DFT results

With HSE06, we obtain for Cl replacing S (site 1 of 3) in triclinic Zn₆S₃SeTe₂ (P1, #1) (substitution level 1/6) (remark: doubtful: it includes the strain energy of another functional's geometry) a substitution energy E_sub of 1.62 eV.
With r²SCAN, we obtain for Pd replacing Pt (next to 5 Al and 7 Pt) in orthorhombic Pt₅Al₃ (Pbam, #55) (substitution level 1/20) a mean density of states in a window of roughly ±0.4 eV centred on EF of 0.276 states/eV per atom.
With PBEsol, we obtain for a neutral missing La atom (14-fold site) in monoclinic La₃GeN (C2/m, #12) (vs. pure elements, 30 atoms/cell) a formation enthalpy of 1.35 eV.
Calculations on As replacing O in a sheet of GeO (dopant: As, 6.25%) with HSE06 yield a calculated width of the largest electronic gap close to EF of 2.439 eV and a calculated occupied-unoccupied gap of 0.000 eV.
With WC, we obtain for a (010) film of Ca3PdCu (about 8 Å thick (on the ordered crystal's own axes), with Ba for the outermost Ca) an electron work function of 1.40 eV.
Calculations on monoclinic NbCr₂Se₆ (C2/m, #12) with r2SCAN+rVV10 yield a magnetic moment of 0.59 μB per atom.
Calculations on Ge replacing Sb in tetragonal TiPd₂Sb (P4/mmm, #123) (substitution level 1/8) with PBEsol yield a mean density of states in a window of roughly ±0.4 eV centred on EF of 0.744 states/eV per atom.
Calculations on a neutral S-on-W antisite defect in trigonal NbWMoS₆ (P3m1, #156) (36 atoms/cell) with rVV10 yield a mean density of states in a window of roughly ±0.4 eV centred on EF of 0.380 states/eV per atom.
With PBEsol, we obtain for Pt replacing Co in full-Heusler Co₂MnGa (substitution level 1/16) an a of 5.671 angstrom, an average distance from the dopant site to its 8 nearest neighbors of 2.534 angstrom and an atomic volume change ΔΩ/Ω0 of 1.994 %.
With r²SCAN, we obtain for cubic Ba₂ScTiO₆ (Fm3̄m, #225) a mean density of states in a window of roughly ±0.4 eV centred on EF of 0.535 states/eV per atom, a spin polarization P close to the Fermi level of -55.84 % and a largest local magnetic moment (spin contribution) of 0.181 Bohr magnetons.
With PBEsol, we obtain for a neutral missing Ba atom in tetragonal Ba₂SrInO (P4/mmm, #123) (40 atoms/cell) a mean density of states in a window of roughly ±0.4 eV centred on EF of 0.674 states/eV per atom.
With MACE-MPA-0 (machine-learned potential), we obtain for Pd6Ga6Al2Cd (R-3) an aggregate shear-wave velocity VS of 2.068 km/s and an elastic Debye temperature θD of 268.8 K.
With BLYP, we obtain for a (101̄1) slab of rhombohedral Y₄Pd₂Ag (R3̄m, #166) (film thickness 4.2 Å) a calculated Eg of 0.00 eV.
Calculations on tetragonal CdZn₄O₅ (I4̄, #82) with HSE06 yield a cell volume per atom of 12.7 A^3/atom.
With PET-OMat-S (machine-learned potential), we obtain for triclinic Ag₄Ga₄TeSSe₆ (P1, #1) (remark: doubtful: the cell and its end members may not have kept one structure) a ΔE_mix vs. P1 Ag₂Ga₂SSe₃ and P1 Ag₂Ga₂TeSe₃ of -17.27 meV per atom.
With PBEsol, we obtain for Pd replacing Cd in tetragonal Cu₂CdGeTe₄ (I4̄2m, #121) (substitution level 1/4) a substitution energy E_sub of 0.49 eV.